DFT results

Zr₃Y₄O₁₂ (space group No. 2), interstitial O (Oᵢ)
functional: HSE06
ε(+1/0) − E_v: 0.79 eV
E_c − ε(+1/0): 5.04 eV
ε(0/-2) − E_v: 2.03 eV
E_c − ε(0/-2): 3.79 eV

spinel Sc₂MgSe₄ (space group No. 227), Al-for-Mg substitution (AlMg)
functional: r2SCAN with HSE06 band edges
ε(+1/0) − E_v: 2.00 eV
E_c − ε(+1/0): 0.03 eV